Calculated properties

compound	symmetry	system	theory	result
Ca4Al2Si2O11	C2	-	r2SCAN+rVV10	lattice thermal conductivity along the a axis at 300 K from the Boltzmann transport equation with r2SCAN 4.00 W m-1 K-1; BTE-calculated b-direction phonon thermal conductivity κph at 300 K in r2SCAN 3.35 W m-1 K-1; c-axis phonon thermal conductivity κph at T = 300 K (Boltzmann transport equation, r²SCAN meta-GGA) 3.86 W m-1 K-1; Λ at κ_cum/κL = 0.5 (r2SCAN phonon BTE, 300 K) 10.5 nm; r2SCAN-BTE orientationally averaged lattice thermal conductivity at 300 K in the isotopically pure limit 3.71 W m-1 K-1; r2SCAN BTE 4ph share of heat-carrying phonon scattering at T = 300 K 12.5 %
AgCuZnSnTe4	I-4	-	r2SCAN+rVV10	Λ at κ_cum/κL = 0.5 (r2SCAN phonon BTE, 300 K) 99.5 nm; Γ_4ph/Γ_total of heat-carrying phonons (r2SCAN+vdW, 300 K) 22.9 %
Ho5S7	C2/m	wavelength: 633, thickness: 10	PBEsol	reflectance difference between polarizations at 633 nm 6 points; average C_abs/V of a small sphere in water (λ = 400–700 nm) 2.9 μm² per μm³; average C_abs/V of a small sphere in water (λ = 700–1350 nm) 8.3 μm² per μm³; ⟨ε2^inter⟩ (λ = 800–2500 nm) 3.5
ZrPdGe(101)	Pnma	-	r²SCAN	surface energy per unit area 1.97 J/m^2